First-principles data

A neutral Ti-on-Al antisite (TiAl) (site 1 of 3) in Y2TiPt3Al4 (P-4m2, tetragonal) (30-atom cell) was studied in r2SCAN, where its N(E) within ~0.4 eV of EF equals 0.670 states/eV per atom. Within LAK, a neutral Al-on-Pt antisite in CaPtPdAl2 (P4/nmm) (40-atom cell) is found to have a N(E) within ~0.4 eV of EF of 0.443 states/eV per atom. A neutral Ni-on-Pd antisite (NiPd) in RhPdNiAl (F-43m, cubic) (32-atom cell) was studied in HSE06 (remark: doubtful: the run may have ended in a false, metastable or unconverged electronic or spin state), where its N(E) within ~0.4 eV of EF equals 0.230 states/eV per atom, its spin polarization around the Fermi energy equals -25.86 %, its net spin magnetization integrated over the cell equals 10.04 μB and its maximum local spin moment equals 1.355 μB. Within PBEsol, YB2C2 (P4/mbm, tetragonal) is found to have a N(E) within ~0.4 eV of EF of 0.167 states/eV per atom. Sr substituting for La in MgLa2 (I4/mmm) (1 in 18) was studied in HSE06, where its N(E) within ~0.4 eV of EF equals 0.975 states/eV per atom. Within PBEsol, a neutral Hf interstitial in Hf4AlC3 (P63/mmc) (48-atom cell) is found to have a N(E) within ~0.4 eV of EF of 0.233 states/eV per atom. Within r²SCAN+SOC, a substitutional Sc impurity at the Ta site (ScTa) in TaW4Mo (P21/m, monoclinic) (1 in 4) is found to have a N(E) within ~0.4 eV of EF of 0.430 states/eV per atom. Within r²SCAN+SOC, a substitutional Hf impurity at the Sc site (HfSc) in B2 ScAu (1 in 16) is found to have a N(E) within ~0.4 eV of EF of 0.728 states/eV per atom. ZrPt5Zn4 (P4/mmm) was studied in r2SCAN, where its N(E) within ~0.4 eV of EF equals 0.343 states/eV per atom. Nb5Mo (Cmmm) was studied in PBEsol, where its N(E) within ~0.4 eV of EF equals 1.170 states/eV per atom. Within LDA, a neutral Ta monovacancy (v_Ta) (next to 1 Al, 12 Cr and 3 Ta) in Ta3VCr7Al (P3m1, trigonal) (36-atom cell) is found to have a N(E) within ~0.4 eV of EF of 0.958 states/eV per atom. Pd3In (Pm-3m) was studied in HSE12s, where its N(E) within ~0.4 eV of EF equals 0.471 states/eV per atom. Within PBEsol, a substitutional Al impurity at the Co site (AlCo) in NbRuCo4 (F-43m, cubic) (1 in 16) is found to have a N(E) within ~0.4 eV of EF of 1.296 states/eV per atom, a spin polarization around the Fermi energy of -34.72 %, a net spin magnetization integrated over the cell of 20.14 μB and a maximum local spin moment of 1.381 μB. Li3ScBi2 (C2/m, monoclinic) was studied in PBEsol (remark: doubtful: the average over energy may be far from the value at the Fermi level itself, and can even change the other way), where its N(E) within ~0.4 eV of EF equals 0.240 states/eV per atom. Within r2SCAN, Zn substituting for As in ThCr2Si2-type BaRu2As2 (I4/mmm) (25% Zn) is found to have a N(E) within ~0.4 eV of EF of 0.510 states/eV per atom. A substitutional Sb impurity at the Cu site (SbCu) (site 2 of 2) in famatinite-type Cu3AsSe4 (1 in 12) was studied in optPBE-vdW, where its N(E) within ~0.4 eV of EF equals 0.527 states/eV per atom.